| Formula | Space group | experimental value | Theory | Result |
|---|---|---|---|---|
| ScWO$_{4}$ | C2/m, #12 | - | r²SCANh | E$_{f}$ -2.90 eV per atom |
| Cr$_{2}$RhO$_{4}$ | Fd$\bar{3}$m, #227 | - | r²SCAN+U | maximum magnetic moment on an individual atom 2.42 μ_B; magnetisation μ$_{0M}$ 0.45 T; energy by which FM order is favored over the best competing order -130 meV per magnetic atom |
| SiH3Br | Cmc21 | - | r²SCAN+rVV10 | magnetization M 0.00 μ_B/atom |
| Gd$_{2}$FeB$_{6}$ | Pmma, #51 | - | PBE | cell volume per atom 10.6 Å3/atom |
| Ba$_{2}$BiAt | I4$_{1}$/amd, #141 | - | r²SCAN+rVV10 | magnetization M 0.00 μ_B/atom |
| IrAl$_{2}$ | I4/mmm, #139 | - | r2SCAN | magnetization M 0.00 μ_B/atom |
| HfZrO2S2 | P21 | - | r²SCAN+rVV10 | cell volume per atom 15.3 Å3/atom |
| Sb2TeSe2 | R3m | - | r²SCAN+rVV10 | magnetization M 0.00 μ_B/atom |
| zirconium silicate | I4$_{1}$/amd, #141 | density = 4.69 g/cm³ (zircon, 298 K) | r²SCAN+rVV10 | ρ 4.66 g cm⁻³; ΔE vs. competing phases -51 meV atom⁻¹; cohesive energy E$_{c}$ 7.18 eV per atom |
| Zr4RhSi4 | C2/m | - | r2SCAN | ρ 6.25 g cm⁻³; ΔE vs. competing phases -3 meV atom⁻¹; cohesive energy E$_{c}$ 6.25 eV per atom; D(E$_{F}$) 0.31 per eV per atom |
| MgSO4 | Cmcm | - | G0W0 with the Bethe-Salpeter equation (from r²SCAN) | calculated optical gap E$_{opt}$ from G_0W_0 plus the Bethe-Salpeter equation 8.68 eV; lowest direct exciton energy (G0W0+BSE) 8.76 eV; calculated binding energy of the exciton associated with the optical gap 1.01 eV |
| SrFe2SbO6 | P6322 | - | a learned potential, on a structure that the potential relaxed and DFT didn't | MLIP-relaxed volume (no DFT relaxation) 13.86 Å3/atom; MLFF formation energy E$_{form}$ of the MLFF-optimised structure without DFT re-optimisation -2.001 eV per atom; MLIP energy above competing phases (MLIP-relaxed structure, no DFT relaxation) 95 meV atom⁻¹ |